First-principles data

| crystal | case | theory | remark | result |
|---|---|---|---|---|
| SiHOC(CF$_3$)(CHC(CF$_3$)(O))/Rh(100) | - | rev-vdW-DF2 | some starts fell apart, so it may be short-lived | smallest bond length between O of the adsorbate and Rh of the surface 2.11 Å; smallest bond length between C of the adsorbate and Rh of the surface 2.10 Å; smallest bond length between Si of the adsorbate and Rh of the surface 2.41 Å; longest intra-adsorbate O-C bond length 1.41 Å; max. C-C bond length (adsorbate) 1.54 Å; r(O–Si) within the adsorbate 1.70 Å |
| reaction CoCp(CO)2* → Co(CO)2* + (Cp)* on Co/Si-terminated CoSi(100) precovered with 5.1 CH3 per nm² | 1.56 nm² surface supercell | harmonic transition-state theory on optB88-vdW//rev-vdW-DF2 | the same calculation in rev-vdW-DF2 missed its lab check on clean surfaces' barriers; DFT didn't follow the whole path; may be too fast, as any rise to the separated fragments isn't counted | log10(k$_f$/s⁻¹) at 200 °C 1.2; log10(k$_f$/s⁻¹) at 300 °C 3.4; log10(k$_f$/s⁻¹) at 400 °C 4.9; log10 of the reactive sticking coefficient at 300 °C, neglecting site blocking by the layer 0.0 |
| Mn diffusion along the Σ3 (112)[1-10] symmetric tilt grain boundary in fcc Cu | - | PBEsol | the same calculation in r2SCAN missed its lab check | Q along [1$\bar{1}$0] (formation + migration) 1.42 eV; Q along [11$\bar{1}$] (formation + migration) 1.68 eV; activation energy in the easiest direction minus the bulk value -0.61 eV; activation energy in the easiest direction minus the bulk value, plus the segregation energy -0.70 eV |
| free-standing 6-cation-layer film of hexagonal P-3m1 La$_2$O$_3$ with (0001) faces | indexed on a 3.9 × 3.9 × 6.1 Å cell, 2×2 cell, bare, doped with 2 N for O and 1 O vacancy per 53 Å² cell, dopants in the second cation layer | one-shot HSE06 on r²SCAN+rVV10 orbitals and geometries | the same calculation in r2SCAN+rVV10 missed its lab check | dopant E$_{seg}$ vs. mid-film position (favorable if negative) 0.030 eV per N |